First-principles data

subsurface Si_i in Ru(10-11), Si coverage of 1.5 atoms/nm², most favorable site 2.15 to 4.3 Å beneath the surface / rev-vdW-DF2 (remark: this method missed its lab check on pure metals; metastable, as a structure with a displaced host atom lies over 1 eV lower) / absorption energy (Si taken from solid Si, negative if exothermic) 4.31 eV / relative energy (on-surface silicon taken as zero) 6.12 eV
α-quartz SiO2 (P3221), Ge_Si–V_O pair, net spin moment: 0 μB for charge 0, 1 μB for charge -1 / HSE06 hybrid DFT (remark: the same atoms are lower as another defect; such values missed their lab check) / Franck–Condon energy EFC in final charge state 0, from the ground-state geometry of initial charge state -1 1.98 eV / electron–phonon coupling strength (Huang–Rhys factor) in charge state 0, from the geometry of charge state -1 82 / energy of the effective phonon mode at charge 0, 1D configuration coordinate for the 0/-1 transition 21 meV / energy of the effective phonon mode at charge -1, 1D configuration coordinate for the 0/-1 transition 23 meV / 0 K emission peak width (FWHM) for capture of a VBM hole by the -1 charge state 0.62 eV
(110)-oriented silicon in which every top surface atom carries one H atom, etch step (*Si)(*SiH)2Si• + CHF3(g) → (*Si)(*SiH)2SiF + CHF2(g) (the dangling bond taking F from CHF3), simulation cell of 1.25 nm² / transition-state theory on rev-vdW-DF2//r2SCAN+rVV10 (remark: r2SCAN+rVV10 missed its lab check on barriers; semilocal DFT tends to lower or remove radicals' barriers) / log10 of the rate of passage through the TS in s⁻¹ per free site from the gas-phase reactant at 1 Torr and 25 °C -10.4 / log10 of the rate of passage through the TS in s⁻¹ per free site from the gas-phase reactant at 1 Torr and 250 °C -4.6 / log10 of the rate of passage through the TS in s⁻¹ per free site from the gas-phase reactant at 1 Torr and 600 °C -1.2 / log base 10 of the per-second reaction rate constant of the adsorbed species at 25 °C -2.5 / log base 10 of the per-second reaction rate constant of the adsorbed species at 250 °C 4.2
interfacial V in the Ru(0001)/Ti-TiN(111) coincidence interface (Ti-terminated TiN), one solute per 1.01 nm² of interface, lattice-matched at 16:13 surface cells with a 13.9° twist, mismatch strain of 0.3% and 0.3% taken up by TiN / r2SCAN meta-GGA (remark: not checked against measurements; an idealized interface, with no sites tried inside the TiN; the conductor would break within itself first) / free-surface segregation energy of a substitutional solute in bulk ruthenium, segregated to the TiN fracture surface (negative if bound) 1.39 eV